Substitutional Sn on the Sb site in Ba3SbO6 (#148) (1 in 4) was studied in DFT-PBEsol, where its density of states within about 0.4 eV of the Fermi energy equals 0.879 states/eV per atom.

Substitutional Si on the Cu site in L12 AuCu3 (#221) (1 in 24) was studied in DFT-PBEsol, where its density of states within about 0.4 eV of the Fermi energy equals 0.297 states/eV per atom.

Within r²SCAN+D3(BJ), substitutional Ta on the Mo site (next to 6 S) in Mo3ReS6Se2 (#44) (1 in 6) is found to have a density of states within about 0.4 eV of the Fermi energy of 0.147 states/eV per atom.

Li substituting for Pd (site 1 of 2) in La8PtPd5 (I-4) (1 in 10) was studied in DFT-PBEsol, where its density of states within about 0.4 eV of the Fermi energy equals 1.023 states/eV per atom.

Within DFT-PBEsol, BaPt2Al2 (#139) is found to have a density of states within about 0.4 eV of the Fermi energy of 0.504 states/eV per atom.

A neutral Cu-on-Pt antisite (next to 4 Cu and 8 Pt) in ZrPt6Cu (#123) (32-atom cell) was studied in HISS, where its density of states within about 0.4 eV of the Fermi energy equals 0.528 states/eV per atom.

Within optB88-vdW, a neutral Zn-on-Au antisite (next to 2 Ag, 3 Au and 7 Zn) in Au5Ag2Zn5 (#12) (36-atom cell) (remark: doubtful) is found to have a density of states within about 0.4 eV of the Fermi energy of 0.287 states/eV per atom.

V substituting for W (next to 4 Ti and 10 W) in Ti2W7 (P-3m1) (1 in 28) was studied in DFT-PBEsol, where its density of states within about 0.4 eV of the Fermi energy equals 0.742 states/eV per atom.